Calculated properties

Compound & Symmetry & System & Functional & Calculated bandgap [eV] \\
\hline
tetragonal CdHgSSe & I$\bar{4}$m2 & - & r2SCAN & 0.24 \\
tetragonal YRhC & P4$_{2}$/mmc & - & LDA & 0.00 \\
Ba2Sc2O5 & C2/m & - & LDA & 3.56 \\
tetragonal CdZrN$_{2}$ & I4$_{1}$/amd & +0.5% uniaxial deformation along [001] & r2SCAN & 0.90 \\